amorphous SiO2 containing 1.4 free OH per nm², ligand transfer O* + SO2Cl2 → O-SO2Cl* + Cl*, which hands Cl to a top Si atom (originally bonded to 4 O), 1.45 nm² cell by r²SCAN+rVV10 (remark: one patch of a glass that a learned potential made; the site is in a strained three-membered ring; the surface is metastable, as it has a lower form) → length of the new Cl-Si bond in the product 2.07 Å, length of the new S-O bond in the product 1.58 Å